an As dangling bond (backed by one Al, one Ga and one In) with O in place of the As near the interface of Al2O3 on As-terminated In0.5Ga0.5As(001), 1.1 Å into the In0.5Ga0.5As from interface 1, the upper As-terminated (001) face of In0.5Ga0.5As against Al2O3 / HSE06 (remark: one site in one model; not checked against measurements) / passivation reaction energy (negative if exothermic) exchanging atoms with O2 molecules and grey As (Fermi level at mid-gap of In0.5Ga0.5As): -2.77 eV